Computed values

formula & symmetry & system & theory & remark & result \\
\hline
titanium silicide (TiSi) & Pnma, #62 & Mn impurity, element-rich limits at μ$_i$ = μ$_i$(pure element) or where a vacancy formation energy reaches zero, other compounds neglected & RPBE on r2SCAN geometries & the same calculation in r2SCAN missed its lab check & activation energy for Ti-vacancy-mediated diffusion at equilibrium under Ti-rich conditions, referenced to the most stable site 7.13 eV; equilibrium activation energy Q for diffusion via Ti vacancies in the Si-rich limit, measured from its lowest-energy site 4.35 eV \\
Ti2N & P42/mnm & dissolved Ir, rich limits set by the pure elements or spontaneous vacancies, ignoring other compounds & RPBE on r2SCAN geometries & the same calculation in r2SCAN missed its lab check & activation energy for Ti-vacancy-mediated diffusion at equilibrium under Ti-rich conditions, referenced to the most stable site 5.10 eV; equilibrium activation energy Q for diffusion via Ti vacancies in the N-rich limit, measured from its lowest-energy site 3.32 eV \\
titanium boride (TiB$_2$) & P6/mmm, #191 & Be impurity, element-rich limits at μ$_i$ = μ$_i$(pure element) or where a vacancy formation energy reaches zero, other compounds neglected & r2SCAN & this method missed its lab check; may not be converged with the cell's size; this route is in doubt & activation energy for Ti-vacancy-mediated diffusion at equilibrium under Ti-rich conditions, referenced to the most stable site 14.75 eV; equilibrium activation energy Q for diffusion via Ti vacancies in the B-rich limit, measured from its lowest-energy site 6.61 eV \\
titanium silicide (Ti$_5$Si$_3$) & P6$_3$/mcm, #193 & Cd impurity, element-rich limits at μ$_i$ = μ$_i$(pure element) or where a vacancy formation energy reaches zero, other compounds neglected & RPBE on r2SCAN geometries & the same calculation in r2SCAN missed its lab check; this route is in doubt & activation energy for Ti-vacancy-mediated diffusion at equilibrium under Ti-rich conditions, referenced to the most stable site 5.94 eV; equilibrium activation energy Q for diffusion via Ti vacancies in the Si-rich limit, measured from its lowest-energy site 3.77 eV \\